Calculated properties

crystal  symmetry  case  theory  remark  result
Co<sub>2</sub>ZrSi<sub>2</sub>  I4/mmm  -  PBEsol+DMFT  -  long-time d-shell moment in the paramagnet (maximum over sites) 0.121 Bohr magnetons; largest unscreened (instantaneous) d-shell local moment 1.354 Bohr magnetons
CaIn<sub>2</sub>TiO<sub>6</sub>  R3  neutral native Ca interstitial, 40-atom cell, from the pure elements  WC  doubtful: it includes the strain energy of another functional's geometry  defect formation enthalpy ΔH<sub>f</sub> 0.7 eV